compound	space group	system	theory	result	measured
B1 CdSe	-	-2.4% biaxial strain in the (110) plane	r2SCAN meta-GGA	mass density 7.106 g/cm³; ⟨d_NN⟩ 2.775 angstrom; shortest center-to-vertex distance in the Cd coordination polyhedron 2.775 angstrom; maximum distance from Cd to its first-shell neighbors 2.841 angstrom; out-of-plane strain ε_⊥ for the (110) orientation 2.192 %	unstrained CdSe (cadmoselite, wurtzite type, P63mc): density 5.66 g/cm³ (X-ray density)
CuGaSe2	P-4m2	-	r2SCAN meta-GGA	mass density 5.548 g/cm³; ⟨d_NN⟩ 2.407 angstrom; length of lattice vector a 3.929 angstrom; c lattice constant 5.646 angstrom; average nearest-neighbor distance at the 4-coordinate Cu site 2.395 angstrom	CuGaSe2 (chalcopyrite, I-42d): density 5.56 g/cm³
tetragonal NbCu	P4/mmm	-	r2SCAN meta-GGA	mass density 8.790 g/cm³; ⟨d_NN⟩ 2.745 angstrom; length of lattice vector a 2.745 angstrom; c lattice constant 3.922 angstrom; average nearest-neighbor distance at the 12-coordinate Cu site 2.755 angstrom	-
YLu2ScO6	P1	-	DFT (PBEsol)	mass density 7.178 g/cm³; ⟨d_NN⟩ 2.124 angstrom; length of lattice vector a 6.442 angstrom; unit cell dimension b 6.458 angstrom; c lattice constant 6.460 angstrom; average nearest-neighbor distance at the 6-coordinate Lu site 2.229 angstrom	-
cubic InLiSn	F-43m	-	r2SCAN meta-GGA	mass density 5.838 g/cm³; ⟨d_NN⟩ 2.811 angstrom; length of lattice vector a 6.492 angstrom; average nearest-neighbor distance at the 8-coordinate Li site 2.811 angstrom	a = 6.676 Å (MgAgAs type)
Ge3SnC4	Pm	-	DFT (PBEsol)	mass density 5.702 g/cm³; ⟨d_NN⟩ 1.817 angstrom; length of lattice vector a 4.798 angstrom; unit cell dimension b 2.887 angstrom; c lattice constant 8.106 angstrom; lattice angle β of the conventional cell 93.92 degrees	-
InNbO4	I-4m2	-	r2SCAN meta-GGA	mass density 5.389 g/cm³; ⟨d_NN⟩ 2.007 angstrom; length of lattice vector a 3.891 angstrom; c lattice constant 11.06 angstrom; average nearest-neighbor distance at the 6-coordinate In site 2.196 angstrom	-
CrNb	Pm-3m	-	r2SCAN meta-GGA	mass density 8.207 g/cm³; ⟨d_NN⟩ 2.670 angstrom; length of lattice vector a 3.083 angstrom; average nearest-neighbor distance at the 8-coordinate Cr site 2.670 angstrom	-